Task: estimate the r2SCAN result for a (101)-oriented alpha-cristobalite silica surface (thickness t = 4.1 Å).
Answer: valence band maximum below the vacuum level 8.66 eV
As measured, SiO2 (amorphous) has an ionisation energy of 9.4 eV.

Task: estimate the HSE06 result for C on the B site in a sheet of boron monoselenide (substituted fraction x = 1/32).
Answer: valence band maximum below the vacuum level 3.31 eV